Computed values

Q: What does PBEsol ΔSCF on r²SCAN+rVV10 geometries give for a surface O atom (bonded to Hf, and to Zr of the adsorbate; accepting an H bond from O; level with the adsorbate-free surface's top heavy atom) beside the adsorbed product of the step O-Zr(NMe2)3* + H2O → O-Zr(NMe2)2(OH)* + HNMe2 (earlier: Zr(NMe2)4 binds at O-H and loses NMe2 as HNMe2) on hydroxylated monoclinic HfO2(-111) surface (2.3 terminal OH/nm², 2.3 bridging OH/nm²) (adsorbed at a surface density of 0.76 × 10¹⁴ per cm²) (remark: its lab check passed, but had no case like this; the product may have lower forms)?
A: The O 1s core-level binding energy (CLBE, from the surface's pre-adsorption vacuum level, aligned to one measured peak) is 535.04 eV and the O 1s core-level shift with respect to the substrate line is -0.30 eV.